## clean W(110) vs. amorphous SiO₂ with 4.1 OH/nm², initial uptake of HfI4 after the inhibitor 3-hexyne (100 Pa; a layer with a one-molecule gap in each cell wherever it stays), precursor at 10 Pa
transition-state theory on optB88-vdW//r2SCAN+rVV10 (no better than guessing on published processes) results
remark: r2SCAN+rVV10 missed its lab check on sticking probabilities; first steps on ideal surfaces, not a film's selectivity; one patch of a glass that a learned potential made; the limits are for a further step that takes 1 s or no time; the reference surface relaxed to a lower form; the slab has a lower form; this approach missed its lab check on selectivity; uptake on W(110) may be too high
lower limit of log10 of the uptake-rate ratio W(110)/SiO₂ at 350 °C: -3.2
maximum log10 ratio of uptake rates, W(110) over SiO₂, at 350 °C (upper bound): 0.0

## 4H-SiC(0001) surface with one OH group bonded to each topmost Si, tricarbonyl(trimethylenemethane)ruthenium adsorbed, 0.98 nm² cell, gas at 10 Pa
transition-state theory on ωB97M-V//r2SCAN+rVV10 results
remark: not checked against measurements; on the hexagonally stacked one of this polytype's two terraces
log10 of the equilibrium fractional coverage by the intact molecule at 250 °C, ignoring reactions: -8.8

## F at a subsurface interstitial site of Si-terminated CoSi₂(111), 2.0 F atoms/nm², most stable site 2.58 to 5.16 Å deep
BEEF-vdW on rescaled rev-vdW-DF2 geometries results
remark: the same calculation in rev-vdW-DF2 missed its lab check on pure metals; the thin clean slab is slightly more stable with its upper planes slid
fluorine incorporation energy for μ_F = E(HF) − ½ E(H₂) (gas-phase references, negative if exothermic): 2.71 eV
energy relative to the adsorbed state F*: 3.89 eV

## a-HfO₂ (6.7 OH/nm²), reaction HfCpCl3 → Hf(C5H5)Cl2* + Cl* (HfCpCl3 = trichloro(cyclopentadienyl)hafnium), 1.19 nm² cell, gas at 10 Pa
transition-state theory on ωB97M-V//r2SCAN+rVV10 results
remark: r2SCAN+rVV10 missed its lab check on sticking probabilities; one patch of a glass that a learned potential made; the product can fall back, so it assumes a further step that takes 1 s
log10(net TOF / s⁻¹) at 150 °C, without competing reactions: -3.8
log10(net TOF / s⁻¹) at 250 °C, without competing reactions: -3.1
log10(net TOF / s⁻¹) at 350 °C, without competing reactions: -2.7
log10(net TOF / s⁻¹) at 450 °C, without competing reactions: -2.4

## Si, Cl interstitial, charge +1, C2 symmetry
RPBE at r2SCAN's lattice results
remark: further local modes may be missing
mean Cl–Si distance over 2 neighbors of the defect Cl atom in a 64-site cell with one k-point: 2.166 Å

## gas-phase reaction H2O + cyclo[CH2SiH2CH2SiH2] → CH3SiH2CH2SiH2OH, second reactant: a molecular model of a carbosilane ring of two Si; surface modeled: a low-k organosilicate
CCSD(T)//ωB97X-D3(BJ) results
remark: not checked against measurements
activation enthalpy ΔH‡ at 298 K for the singlet pathway from isolated reactants: 132.8 kJ/mol

## the aqueous cleavage of the Si-Br bond of SiH(SiH3)2-Br (a cluster model of silicon after a halogen's etch) by water (helped by HF), 3 further explicit waters, etchant at 1 mol/L, associative path
ωB97M-V/C-PCM//B3LYP-D4 results
remark: this method missed its lab check; the change with temperature is unreliable; rough, as its top isn't a saddle
log10 of the Eyring rate constant per bond (s⁻¹) at 80 °C and 1 M etchant: 6.6

## ZrSiO₄ [I4₁/amd], Na hopping between interstitial positions, path: the lowest for long-range travel along one line, charge +1
r2SCAN results
remark: not checked against measurements
migration barrier Em: 0.17 eV
ΔVm (> 0 if the migration barrier rises under compression): 0.6 Å^3
∂Em/∂ε_biax in the (001) plane, tensile strain positive: -25 meV/%
slope of the hopping barrier versus tensile strain for uniaxial loading along [100]: -12 meV/%

## Mo [Im3̄m], solute W on the (110) surface, unreconstructed, with the step along [1-11], on the vicinal (5 4 -1) surface with terraces 11.5 Å wide, one W per 8.1 Å of step, with W as an adatom on the terrace
PBEsol results
remark: converged only to about 0.04 eV
WF shift vs. the pristine surface: -0.33 eV

## α-quartz SiO2 [P3221], vacancy of O next to interstitial H, in its lowest form at each charge
HSE06 results
remark: not checked against measurements
shift of the defect formation energy on -1.5% hydrostatic volume change, q = -1, Fermi level pinned at the valence band maximum: -11 meV
shift of the defect formation energy on +1.5% hydrostatic volume change, q = -1, Fermi level pinned at the valence band maximum: 11 meV
change in defect formation energy at -2% biaxial strain in the (001) plane for charge state -1, with the Fermi level at the VBM: -10 meV
change in defect formation energy at +2% biaxial strain in the (001) plane for charge state -1, with the Fermi level at the VBM: 13 meV
change in defect formation energy at -1% strain under uniaxial stress along [100] for charge state -1, most favorable orientation, Fermi level at the VBM: -12 meV
change in defect formation energy at +1% strain under uniaxial stress along [100] for charge state -1, most favorable orientation, Fermi level at the VBM: -17 meV

## the Σ13 (510)[001] symmetric tilt grain boundary in bcc Fe
RPBE results
remark: not checked against measurements
separation energy: 3.16 J m-2

## CHOH adsorbed on the Si-terminated (112) surface of tetragonal WSi₂
optB88-vdW//rev-vdW-DF2 results
remark: the same calculation in rev-vdW-DF2 missed its lab check; the surface itself rearranges
energy of formation from CH₄(g), H₂O(g) and H₂(g): 1.28 eV